When Y2NS [R-3m] is calculated with r2SCAN, the enthalpy of formation is -2.10 eV/atom.

When Ba₃ThS₇ [Imm2] is calculated with r2SCAN+rVV10, the bulk modulus B0 is 51 GPa.

When cubic perovskite BaZrO₃ is calculated with AMSET without the carriers' screening of phonons (r2SCAN's bands fitted to HSE06's, with spin-orbit coupling), the AMSET-predicted Seebeck coefficient α at nh = 10¹⁹ cm⁻³ and T = 900 K is 631 uV/K, the Fröhlich scattering rate for holes in the pristine material at 900 K is 1104.2 per ps, the polar optical phonon (POP) fraction of intrinsic hole scattering at 900 K is 97 % and the p-type power factor anisotropy at 900 K (AMSET, best-axis peak over worst-axis value at the same doping) is 1.0.

When the (10-13) surface of Ba3SrNb2O9 [P63/m] is calculated with r2SCAN (remark: may be polar), the surface energy per unit area is 0.97 J/m².

We ran phonons at Γ and the response to a field (r2SCAN+rVV10) on MgCdSn₂As₄ [I4̄] and found that its static permittivity entered in the AMSET transport calculation is 13.9 and its effective polar optical phonon energy ħω_po is 27 meV.

When BiNiSe [F-43m] is calculated with r2SCAN+rVV10, the enthalpy of formation is 0.02 eV/atom.

When Ti₄GaC₂ [P6₃/mmc] is calculated with r2SCAN, harmonic, the lowest Γ-point optical phonon frequency (r2SCAN, negative if imaginary) is 48 1/cm, the r2SCAN maximum zone-center phonon frequency without the nonanalytic correction is 644 1/cm, the r2SCAN frequency of the softest cell-doubling mode (imaginary shown as negative) is 29 1/cm, the most negative vibrational frequency with the r2SCAN meta-GGA (0 if all frequencies are real) is 0 1/cm, the ω_max (r2SCAN) is 674 1/cm and the mean vibrational frequency from the r²SCAN functional is 345 1/cm.

When MgPo(100) [F4̄3m] is calculated with r2SCAN, the surface energy per unit area is 0.39 J/m².